First-principles data

r2SCAN gives Ca5Hg3 (I4/mcm) a ρλ of 23.6 10⁻¹⁶ Ω m², a ρ_0λ along the optimal transport axis of 20.6 10⁻¹⁶ Ω m², a (ρλ)_max (worst axis) of 25.5 10⁻¹⁶ Ω m² and a transport spin polarisation P_t (negative for minority spin) of 0.00 %.
r2SCAN predicts that ScNi4P3 (P4/mmm) has a ρλ of 9.7 10⁻¹⁶ Ω m², a ρ_0λ along the optimal transport axis of 9.1 10⁻¹⁶ Ω m², a (ρλ)_max (worst axis) of 11.0 10⁻¹⁶ Ω m² and a transport spin polarisation P_t (negative for minority spin) of 0.00 %.
r2SCAN predicts that Li2Ca2Cu15 (R-3m) has a ρλ of 12.6 10⁻¹⁶ Ω m², a ρ_0λ along the optimal transport axis of 10.8 10⁻¹⁶ Ω m², a (ρλ)_max (worst axis) of 13.7 10⁻¹⁶ Ω m² and a transport spin polarisation P_t (negative for minority spin) of 0.00 %.
r2SCAN gives Rb2LaNb2O7 (Cmcm) a ρλ of 49.3 10⁻¹⁶ Ω m², a ρ_0λ along the optimal transport axis of 32.1 10⁻¹⁶ Ω m² and a transport spin polarisation P_t (negative for minority spin) of 0.00 %.
r2SCAN+rVV10 predicts that Cu2SnTe2Se (Imm2) has a ρλ of 101.1 10⁻¹⁶ Ω m², a ρ_0λ along the optimal transport axis of 70.6 10⁻¹⁶ Ω m², a (ρλ)_max (worst axis) of 167.2 10⁻¹⁶ Ω m² and a transport spin polarisation P_t (negative for minority spin) of 0.00 %.
r2SCAN predicts that Sr4Te3 (R-3m) has a ρλ of 134.8 10⁻¹⁶ Ω m², a ρ_0λ along the optimal transport axis of 99.9 10⁻¹⁶ Ω m², a (ρλ)_max (worst axis) of 443.9 10⁻¹⁶ Ω m² and a transport spin polarisation P_t (negative for minority spin) of 0.00 %.